Calculated properties

rev-vdW-DF2//r2SCAN+rVV10 run on hydroxylated monoclinic HfO2(-111), with 2.3 terminal OH and 2.3 bridging OH per nm², reaction C4H9S* → C4H8 + S* + H* at a full inhibitor layer of butanethiol (bound by BuSH + OH* → C4H9S* + H2O; 3.8 per nm²), 1.31 nm² cell (remark: r2SCAN+rVV10 missed its lab check on layers' densities and losses) finished: Ea = 2.59 eV, heat of reaction at the DFT energy level (ΔE), to adsorbed products = 1.83 eV, reaction energy ΔE, products fully separated = 2.38 eV, energy required to desorb the gaseous product = 0.56 eV